First-principles data

Within DFT-HSE06, monoclinic Pt2Si2SO5 (Cm) (remark: doubtful: it includes the strain energy of another functional's geometry) is found to have an E_form of -1.37 eV/atom. Within DFT (LDA), monoclinic ZnHfS2O (Cc) is found to have an E_form of -1.95 eV/atom. Within DFT-PBEsol, monoclinic MgPbS2 (C2/m) is found to have an E_form of -0.97 eV/atom. Within optB88-vdW, monoclinic SnPbC3Si3 (Pm) is found to have an E_form of 0.54 eV/atom. Within TM, orthorhombic Y2RuFeZn (Imm2) (remark: doubtful: it includes the strain energy of another functional's geometry) is found to have an E_form of -0.16 eV/atom. Within MACE-MPA-0 (machine-learned potential), monoclinic CsSrSb2As2 (Pm) is found to have an E_form of -0.53 eV/atom. Within DFT-r2SCAN, tetragonal KZnP (P4/nmm) is found to have an E_form of -0.53 eV/atom. Within PET-OMAD-S+D3(BJ) (machine-learned potential), ScBiSe3 (P21/m) is found to have an E_form of -1.01 eV/atom. Within DFT-r2SCAN, monoclinic Ti3NbAl4 (Pm) is found to have an E_form of -0.41 eV/atom. Within DFT-HSE06, orthorhombic Zr2TiIr2In3 (Amm2) is found to have an E_form of -0.71 eV/atom. Ru2RhPt (P2/m) was studied in DFT-r2SCAN, where its E_form equals 0.06 eV/atom. Within r2SCAN+rVV10, trigonal PbZn2SeTe2 (P3m1) is found to have an E_form of -0.38 eV/atom.